Simulation summary

Q: What does PBEsol give for ZnMn2TiO6 (R3, no. 146) (ε_biax = -1.5% in the (0001) plane)?
A: The electron effective mass m* is 1.29 mₑ.